{"compound": "CsCdClBr2", "space_group": "P2_1/m, #11", "method": "DFT-PBEsol", "elastic Debye temperature [K]": 132.9}
{"compound": "Na2AsPS4", "space_group": "P1, #1", "system": "uniaxial strain ∥ [001]: +1%", "method": "DFT-r2SCAN", "static dielectric constant": 7.4}
{"compound": "Nb3W", "space_group": "Fm-3m, #225", "method": "DFT-r2SCAN", "density of states within about 0.2 eV of the Fermi level [states/eV per atom]": 1.065, "mean Fermi velocity [10⁵ m/s]": 6.072, "Drude plasma energy (mean over directions) [eV]": 8.604, "resistivity times mean free path, ρλ (mean over directions) [10⁻¹⁶ Ω m²]": 4.907}
{"compound": "Ca4La3YZn4", "space_group": "Cm", "method": "optB88-vdW", "remark": "doubtful: it includes the strain energy of another functional's geometry", "energy of mixing from CaLaZn and CaYZn in the I4mm structure [meV/atom]": 5.359}
{"compound": "CdAs2", "space_group": "I4122", "system": "-4.5% biaxial strain in the (110) plane", "method": "DFT (LDA)", "volume [Å³/atom]": 22.7}
{"compound": "CuRhPt2Al4", "space_group": "P4mm, #99", "method": "DFT-PBEsol", "calculated band gap [eV]": 0.00}
{"compound": "MgMn2O3", "space_group": "Immm", "method": "TM", "remark": "not the ground state", "magnetic moment [μB/atom]": 1.65}
{"compound": "β-MoB", "space_group": "Cmcm", "method": "DFT-HSE06", "lowest optical phonon at the zone centre (negative if imaginary) [cm⁻¹]": 205.5}